Calculated properties

Ru$_{3}$Co (P$\bar{6}$m2), (10$\bar{1}$1) surface plane, top layer Co, then Ru and, on the other side, top layer Ru, then Ru and Ru; r²SCAN; avg. surface energy γ$_{s}$ 2.90 J/m^2; mean tensile surface stress τ (in-plane average) 1.7 N/m
pyrochlore Sn$_{2}$Tb$_{2}$O$_{7}$, (110) surface plane, top layer TbSnO$_{3}$, then 2 O and, on the other side, top layer 2 O, then TbSn; r²SCAN; avg. surface energy γ$_{s}$ 1.68 J/m^2; mean tensile surface stress τ (in-plane average) 1.5 N/m
Zn$_{12}$Y (I4/mmm), (110) surface plane, top layer a half layer of Zn, then 2 Zn and 2 Zn and, on the other side, top layer a half layer of Zn, then 2 Zn and YZn$_{2}$; r²SCAN; avg. surface energy γ$_{s}$ 1.29 J/m^2; mean tensile surface stress τ (in-plane average) 1.5 N/m
IrBaGe$_{3}$ (I4mm), (001) surface plane, top layer a half layer of Ba, then Ge and, on the other side, top layer a half layer of Ba, then Ir; r²SCAN; avg. surface energy γ$_{s}$ 1.10 J/m^2; mean tensile surface stress τ (in-plane average) 0.9 N/m
orthorhombic Sn6NiDy2 (Cmmm), (110) face, outermost layer Sn, subsurface Ni and, on the other side, outermost layer Sn, subsurface Dy; r²SCAN; avg. surface energy γ$_{s}$ 0.88 J/m^2; mean tensile surface stress τ (in-plane average) 1.3 N/m
ordered Sc$_{3.5}$Ga$_{1.5}$N (Cmmm), (110) surface plane, top layer Sc, then ScN, Sc and ScN and, on the other side, top layer Ga, then Sc; r²SCAN; avg. surface energy γ$_{s}$ 1.60 J/m^2; mean tensile surface stress τ (in-plane average) 1.4 N/m
Mn3Co4Ga (I4/mmm), (110) surface, ending in 4 Co over Mn3Ga and, on the other side, ending in Mn3Ga over 4 Co; r²SCAN; avg. surface energy γ$_{s}$ 2.08 J/m^2; mean tensile surface stress τ (in-plane average) 1.3 N/m
AgPd$_{4}$Ca (F$\bar{4}$3m), (111) surface plane, top layer Ag, then Pd and, on the other side, top layer 3 Pd, then Ca; r²SCAN; avg. surface energy γ$_{s}$ 1.32 J/m^2; mean tensile surface stress τ (in-plane average) 0.7 N/m
GaCo$_{2}$Ge$_{2}$ (P$\bar{3}$m1), (10$\bar{1}$0) surface plane, top layer CoGe, then CoGe and, on the other side, top layer Ga, then CoGe; r²SCAN; avg. surface energy γ$_{s}$ 1.31 J/m^2; mean tensile surface stress τ (in-plane average) 2.4 N/m
L10 FePt (P4/mmm), (001) surface, ending in Fe over Pt and, on the other side, ending in Pt over Fe; r²SCAN; avg. surface energy γ$_{s}$ 2.37 J/m^2; mean tensile surface stress τ (in-plane average) 2.4 N/m
SnHgAg$_{2}$Se$_{2}$S$_{2}$ (C2), (001) surface plane, top layer a half layer of Hg, then Se; r²SCAN+rVV10; avg. surface energy γ$_{s}$ 0.40 J/m^2; mean tensile surface stress τ (in-plane average) 0.2 N/m
Fe5Ga3 (Cmmm), (110) surface, ending in FeGa over FeGa and 2 Fe and, on the other side, ending in FeGa over 2 Fe; r²SCAN; avg. surface energy γ$_{s}$ 1.72 J/m^2; mean tensile surface stress τ (in-plane average) 2.3 N/m
AlLa$_{4}$Si$_{3}$ (Pmm2), (010) surface plane, top layer La$_{2}$AlSi, then La$_{2}$Si$_{2}$ and, on the other side, top layer La$_{2}$Si$_{2}$, then La$_{2}$AlSi; r²SCAN; avg. surface energy γ$_{s}$ 1.21 J/m^2; mean tensile surface stress τ (in-plane average) 1.1 N/m
Bi$_{2}$PdFeZr$_{2}$ (I$\bar{4}$2d), (001) surface plane, top layer FePd, then Zr$_{2}$Bi$_{2}$ and, on the other side, top layer Zr$_{2}$Bi$_{2}$, then FePd; r²SCAN; avg. surface energy γ$_{s}$ 1.56 J/m^2; mean tensile surface stress τ (in-plane average) 1.0 N/m
TaZr$_{5}$N$_{6}$ (C2/m), (001) surface plane, top layer 3 N, then Zr$_{2}$Ta and, on the other side, top layer 3 Zr, then 3 N; r²SCAN; avg. surface energy γ$_{s}$ 2.60 J/m^2; mean tensile surface stress τ (in-plane average) -0.9 N/m
Mo$_{2}$V$_{5}$ (C2/m), (001) surface plane, top layer V, then V and V and, on the other side, top layer Mo, then V; r²SCAN; avg. surface energy γ$_{s}$ 3.17 J/m^2; mean tensile surface stress τ (in-plane average) 1.5 N/m
Ba3Sc2Ge4O14 (C2), (11-1) surface, ending in O (out of BaO) over BaGeO and, on the other side, ending in O over Ba (out of BaO) and O; r²SCAN; avg. surface energy γ$_{s}$ 0.91 J/m^2; mean tensile surface stress τ (in-plane average) 0.3 N/m
In$_{3}$Zr (I4/mmm), (101) surface plane, top layer In, then In, In and Zr and, on the other side, top layer In, then In and Zr; r²SCAN; avg. surface energy γ$_{s}$ 1.08 J/m^2; mean tensile surface stress τ (in-plane average) 2.2 N/m
Cu$_{3}$Ag$_{4}$F$_{10}$ (I4/mmm), (001) surface plane, top layer AgF, then CuF$_{2}$ and AgF and, on the other side, top layer CuF$_{2}$, then Ag; r²SCAN; avg. surface energy γ$_{s}$ 0.50 J/m^2; mean tensile surface stress τ (in-plane average) 1.5 N/m
Li13Sn5 (P-3m1), (10-10) surface, ending in Li4Sn2 over Li4Sn2 and, on the other side, ending in Li5Sn over Li4Sn2; r²SCAN; avg. surface energy γ$_{s}$ 0.81 J/m^2; mean tensile surface stress τ (in-plane average) -0.2 N/m
GaZr$_{4}$Si (I422), (101) surface plane, top layer Zr, then Ga and, on the other side, top layer Zr, then Si; r²SCAN; avg. surface energy γ$_{s}$ 1.94 J/m^2; mean tensile surface stress τ (in-plane average) 1.9 N/m
Al$_{2}$GaIr$_{2}$NiZr$_{3}$ (Amm2), (011) surface plane, top layer Ga, then ZrNiAl and, on the other side, top layer Ir, then Zr; r²SCAN; avg. surface energy γ$_{s}$ 2.10 J/m^2; mean tensile surface stress τ (in-plane average) 0.3 N/m
AlPd$_{2}$Sr$_{2}$ (Fdd2), (111) surface plane, top layer Sr, then Al and, on the other side, top layer SrPd, then Sr; r²SCAN; avg. surface energy γ$_{s}$ 0.78 J/m^2; mean tensile surface stress τ (in-plane average) 1.0 N/m
T-Al$_{18}$Mn$_{2}$Mg$_{3}$, (100) surface plane, top layer 4 Al, then Al and, on the other side, top layer 2 Al, then MgAl$_{4}$; r²SCAN; avg. surface energy γ$_{s}$ 1.04 J/m^2; mean tensile surface stress τ (in-plane average) 2.2 N/m